Simulation summary

When the PtCl(CO)2⁻ + Cl dissociation channel of electron attachment to an isolated PtCl2(CO)2 molecule is calculated with B2GP-PLYP-D3(BJ)//ωB97X-D3(BJ) (remark: not checked against measurements), the thermochemical reaction threshold ΔE(0 K) is 0.06 eV.
We ran r²SCAN+rVV10//rev-vdW-DF2 on O3-nickel(IV) oxide (remark: not checked against measurements) and found that its harmonic ΔG of formation from Ni(s) + O2(g) at 200 °C and 1 bar O2 is -0.577 eV atom⁻¹, its harmonic ΔG of formation from Ni(s) + O2(g) at 300 °C and 1 bar O2 is -0.512 eV atom⁻¹ and its harmonic ΔG of formation from Ni(s) + O2(g) at 400 °C and 1 bar O2 is -0.447 eV atom⁻¹.